Compound & Space group & Case & Functional & Remark & Heat of formation [eV per atom] \\
\hline
Ta2Co6B & Fm-3m & - & SOGGA & doubtful: it includes the strain energy of another functional's geometry & -0.37 \\
LaTlI & #164 & sheet, 1 layer & r2SCAN+rVV10+SOC & doubtful: it includes the strain energy of another functional's geometry & -1.24 \\
TiIrGe & #187 & - & r²SCAN & - & -0.75 \\
Sc$_3$Ga$_5$N$_8$ & #119 & - & GGA-PBEsol & - & -0.95 \\
W$_2$MoS$_4$Te$_2$ & #8 & - & DFT-LDA & doubtful: it includes the strain energy of another functional's geometry & -0.80 \\
Sn$_2$Pt$_2$SSe$_7$ & #8 & sheet, 1 layer & rVV10 & - & -0.25 \\
MgYScPd3 & I4/mmm & - & GGA-PBEsol & - & -0.80 \\
Sr$_7$CaRu$_4$Ga$_4$ & #160 & - & r²SCAN & - & -0.23 \\
Ni$_2$BiSbAsP & #4 & - & PET-OMat-S (machine-learned potential) & - & -0.14 \\
RuRhNiAl$_3$ & #99 & - & r²SCAN & - & -0.89 \\
InGa$_2$V$_3$C$_3$Ge$_3$ & - & sheet & MS2 & doubtful: it includes the strain energy of another functional's geometry & 0.33 \\
Hf$_2$FeCoNi$_5$ & #2 & - & r²SCAN & - & -0.37 \\